Computed values

Formula  Symmetry  Method  Elastic constant (C11) [GPa]  Elastic constant (C12) [GPa]  Elastic constant (C13) [GPa]  Elastic constant (C22) [GPa]  Elastic constant (C23) [GPa]  Elastic constant (C33) [GPa]
CuScZrS4  Imma  r2SCAN  148  49.8  63.5  132  67.0  123